DFT results

r2SCAN+rVV10 gives a Ru dopant on an Al site in Al₄Sb₃As (P4̄3m, No. 215) (alloy with an ordered atomic arrangement) (remark: this charge state isn't settled) a d_min(Ru–As), q = -1 of 2.44 Å and a distance of the Ru atom from the lattice site, charge -1 of 0.26 Å.